When SbAl₃PAs₃ (No. 6) is calculated with mBJ (remark: doubtful: the gap is so narrow that the bands may be crossed or inverted), the calculated direct band gap is 0.746 eV.